With DD-PBE0 on HSE06 geometries, we obtain for Ca on Al's site next to Ti on Al's site in wurtzite AlN (P63mc) (charge -1, spin 1/2, about Cs symmetry, nucleus: Al with 4 N at 1.86 to 1.90 Å, 3.15 Å from the atom with the most spin, mean of 2 alike) a ²⁷Al quadrupolar coupling constant of 2.33 MHz and a net spin within the atom's Voronoi cell of 0.005 electrons.